DFT results

We ran PBEsol on r2SCAN+rVV10 geometries on free-standing TiO2 in the rutile structure (P42/mnm, (101) slab, thickness = 6 cation layers) (2×1 in-plane cell, uptake of 5 H2O per face per 50 Å²) (remark: not checked against measurements; these methods wrongly put other TiO2 phases below rutile) and found that its total energy referenced to the bulk P42/mnm rutile phase and isolated H2O molecules (T = 0 K) is -165.3 meV per cation.